Formula; Space group; System; Method; Result
rhombohedral Ca3SiO5; -; -; r2SCAN meta-GGA; net magnetic moment 0.00 μB per atom
ordered Cd0.2Zn0.8O; Cmc21; -; r2SCAN meta-GGA; volume 12.6 Å³ per atom
magnesium mercury zinc selenide MgHgZn2Se4; I-4; (1 0 2) surface plane; r2SCAN+rVV10; surface energy 0.50 J/m²
AgZnGaTe3; C2221; elements: metals; r2SCAN+rVV10; energy of the cheapest swap of two unlike atoms 0.20 eV